Simulation summary

Q: What does RPBE give for Bi replacing Cu at the Σ5 [001](310) symmetrical tilt boundary of fcc Cu (one Bi atom per 0.20 nm² of boundary, pulled along its normal at 0 K with the lateral lattice held, 40-site bicrystal 3.6 Å across at its narrowest with boundaries 12 Å apart, strain counted from the clean bicrystal's length, tension positive)?
A: The σ<sub>nn</sub>(ε = 0%) is -6.4 GPa, the σ<sub>nn</sub>(ε = 3%) is -1.9 GPa, the σ<sub>nn</sub>(ε = 6%) is 1.8 GPa, the σ<sub>nn</sub>(ε = 9%) is 4.7 GPa, the σ<sub>nn</sub>(ε = 12%) is 6.9 GPa and the σ<sub>nn</sub>(ε = 15%) is 8.6 GPa.